Computed values

interstitial oxygen in amorphous InGaZnO$_{4}$ quenched at 270 K/ps, mean over sites by HISS + transition-state theory with r2SCAN prefactors (remark: a learned potential made the glass; not checked against measurements; it may sooner change its charge at most sites; a lower hop is often missed) -> log₁₀(k/s⁻¹) for lowest-barrier transfer of the O–O bond to a new O pair, q = 0, 100 °C -10.8, log₁₀(k/s⁻¹) for lowest-barrier transfer of the O–O bond to a new O pair, q = 0, 250 °C -3.9, log₁₀(k/s⁻¹) for lowest-barrier transfer of the O–O bond to a new O pair, q = 0, 400 °C -0.1